Computed values

Task: estimate the r2SCAN result for the (20-1) surface of SrMg3Ga2 (space group C2/m).
Answer: work function 3.19 eV

Task: estimate the HSE06 result for Ga<sub>3</sub>Ir(NO<sub>2</sub>)<sub>4</sub>(NO<sub>3</sub>)<sub>16</sub> (space group P1, #1).
Answer: calculated band-gap energy 2.29 eV

Task: estimate the r2SCAN result for the (3-2-12) facet of Lu<sub>3</sub>Pt<sub>4</sub> (space group R-3, #148).
Answer: work function 3.82 eV

Task: estimate the r2SCAN result for Sr<sub>2</sub>Ag<sub>2</sub>Al (space group Fdd2, #43).
Answer: magnetization M 0.00 μ_B/atom